Simulation summary

Crystal, Symmetry, Method, Result
TiNbSe, P4/nmm, r²SCAN+rVV10, nearest neighbours (Ti–Se) 2.60 Å; nearest neighbours (Nb–Se) 2.76 Å
Cs2Hg2MnCl4, I4/mmm, r²SCAN+rVV10, nearest neighbours (Mn–Cl) 2.46 Å; nearest neighbours (Hg–Mn) 2.88 Å; nearest neighbours (Cs–Cl) 3.54 Å